| formula | space group | case | theory | remark | spin polarisation near the Fermi level [%] |
|---|---|---|---|---|---|
| Fe₂Co₃Ag₃ | #99 | +1.5% uniaxial deformation along [001], cell otherwise fixed | r²SCAN+rVV10 | doubtful | -67.78 |